Crystal  Space group  Case  Functional  Remark  Result
α-quartz silicon(IV) oxide  P3221  Mg–S complex (Mg_{Si}–S_{O}), charge +2, atom: O with 1 S at 1.60 Å and 1 Si at 1.72 Å, 1.5 Å from the defect  DFT (r2SCAN)  -  ground-state q_Bader(O) -1.37 e; shift in the QTAIM atomic charge of O from its value in the defect-free crystal 0.25 e
bare monoclinic-phase HfO2 (-111) substrate  -  surface O atom (bonded to 2 Hf, and to Zr of the adsorbate; level with the adsorbate-free surface's top heavy atom) beside intact adsorbed ZrCl4, surface coverage 0.76 nm⁻²  r²SCAN on r²SCAN+rVV10 geometries  partly dissociated, with a bond stretched by over 18%  ground-state partial charge on O from Bader analysis -1.28 e; QTAIM charge of O in the presence of the core hole, including the hole's charge -0.79 e
indium gallium zinc oxide  P2/m  Mg–Zn complex (Mg_{Zn}–Zn_{Ga}), ordered rows of gallium and zinc, defect charge -1  DFT (r2SCAN)  -  q_Bader(O) for one atom 2.8 Å from the defect center (higher of 2 distinct values at this distance) -1.30 e; mean Bader charge on 2 Ga atoms at 2.8 Å from the defect centre 1.92 e; mean Bader charge on 2 Zn atoms at 2.8 Å from the defect centre 1.33 e; mean Bader charge on 2 O atoms at 3.4 Å from the defect centre -1.31 e; Bader charge on a single Zn atom at 3.7 Å from the defect centre 1.32 e; Bader charge on a single Zn atom at 4.4 Å from the defect centre 1.33 e
a-Al2O3 (7.2 OH/nm²)  -  surface O atom (bonded to H and 2 Al; donating an H bond to Cl; 2.4 Å below the adsorbate-free surface's top heavy atom) beside reacted SiMeCl3 (split into CH3Cl2Si (on O) and Cl (with no bond to the surface)), surface coverage 0.90 nm⁻²  r²SCAN on r²SCAN+rVV10 geometries  one small patch, and a learned potential made the glass; the surface is metastable, as it has a lower form; other products may be lower  ground-state partial charge on O from Bader analysis -1.58 e; QTAIM charge of O in the presence of the core hole, including the hole's charge -0.92 e